DFT (LDA) gives Ga2InAsSb2 (Cm, No. 8) (remark: doubtful: it includes the strain energy of another functional's geometry) an energy of formation of -0.15 eV/atom. DFT-r2SCAN gives boron replacing carbon (B_C) (next to 5 Hf and 1 Mo) in hafnium molybdenum carbide Hf3MoC4 (P-1, No. 2) (1-in-16 replacement) a density of states within about 0.4 eV of the Fermi level of 0.300 states/eV per atom. DFT-r2SCAN predicts that the (10-10) surface of cesium calcium cadmium iodide Cs2CaCdI6 (P-3m1, No. 164) (21.4 Å thick film) has an ionization energy of 5.75 eV. DFT-r2SCAN gives HgAl2SnO6 (R-3) a hole mass (harmonic mean over directions) of 2.350 m_e, an elastic constant C11 of 311.0 GPa, an elastic constant C12 of 99.14 GPa, an elastic constant C13 of 54.13 GPa, an elastic constant C33 of 188.4 GPa and an elastic constant C44 of -1.55 GPa. DFT-PBEsol predicts that the (110) surface of intermetallic Pd3NiCu2 (P4/mmm, No. 123) (8.3 Å thick film) has a density of states within about 0.2 eV of the Fermi level of 0.932 states/eV per atom, a spin polarisation near the Fermi level of -60.82 % and a largest spin moment on one atom of 0.938 μB. DFT-HSE06 gives intermetallic Ag3AuIn8 (Ibam, No. 72) a theoretical band gap of 0.00 eV. DFT-PBEsol predicts that chromium replacing germanium (Cr_Ge) in nickel germanide Ni2Ge (P63/mmc, No. 194) (x_Cr = 25%) has a density of states within about 0.4 eV of the Fermi level of 0.807 states/eV per atom, a spin polarisation near the Fermi level of 16.66 %, a net spin moment of the cell of 2.99 μB and a largest spin moment on one atom of 2.120 μB. PET-OMat-S (machine-learned potential) predicts that the tantalum molybdenum tungsten nitride Ta4MoW3N4 (I4mm, No. 107) has a bulk modulus of 313 GPa. DFT-HSE06 gives a neutral scandium monovacancy (V_Sc) in scandium tin oxide Sc3SnO (Pm-3m, No. 221) (35 atoms per supercell) a density of states within about 0.4 eV of the Fermi level of 0.719 states/eV per atom. MACE-MPA-0 (machine-learned potential) predicts that Ba3Au3Ag2 (Cmcm) has a shear modulus (Hill average) of 13.13 GPa, a Young's modulus (Hill average) of 33.83 GPa, a Poisson's ratio (Hill average) of 0.289, a longitudinal speed of sound in a polycrystal of 2.349 km/s, a transverse speed of sound in a polycrystal of 1.280 km/s and an elastic Debye temperature of 134.5 K. SG4 gives the (100) surface of ytterbium gold silicide YbAu2Si2 (I4/mmm, No. 139) (6.4 Å thick film) (remark: 4f levels left out) a theoretical band gap of 0.00 eV. DFT (LDA) predicts that the (11-20) surface of intermetallic Ba2IrNiZn6 (R-3m, No. 166) (13.2 Å thick film) has a density of states within about 0.2 eV of the Fermi level of 0.407 states/eV per atom. DFT-HSE06 predicts that ScZrRuCo (P4mm) has a theoretical band gap of 0.00 eV. DFT-HSE06 gives germanium replacing antimony (Ge_Sb) in Sb2VO5 (P-1, No. 2) (1-in-8 replacement) a theoretical gap between filled and empty levels of 1.426 eV, a net spin moment of the cell of 1 μB and a largest spin moment on one atom of 1.005 μB. HISS predicts that the (10-10) surface of intermetallic MgNi4Ga3 (R-3m, No. 166) (5.9 Å thick film) (remark: doubtful: it includes the strain energy of another functional's geometry) has a surface energy of 1.73 J/m2. DFT-PBEsol gives magnesium replacing titanium (Mg_Ti) (site 1 of 2) in intermetallic TiAl3 (I4/mmm, No. 139) (x_Mg = 12.5%) a density of states within about 0.4 eV of the Fermi level of 0.392 states/eV per atom.